zinc-blende GaP (space group F-43m), Sb on Ga's site, net spin 0 μB at charge 0 and 1 μB at charge -1 / r²SCAN (remark: other motions may carry the capture; one charge would lose its carrier to a band; from an extrapolated curve; such barriers missed their lab check, and real ones can be far lower) / Marcus barrier for valence-band hole capture by the -1 charge state 2.41 eV